Calculated properties

near-interface Al vacancy in Al2O3/Al0.25Ga0.75N(0001), Al0.25Ga0.75N (0001) Ga-face against Al2O3, interface 1, 0.8 Å into Al0.25Ga0.75N, site bonded to 3 N + 1 O by TASK (remark: one site in one model; one charge is only metastable; the defect moves or rebonds away from this site; includes a wider rearrangement of the stack; not converged with the cell's size; the same calculation in HSE06 missed its lab check) → transition level above valence band of Al0.25Ga0.75N (+4/+3) -0.37 eV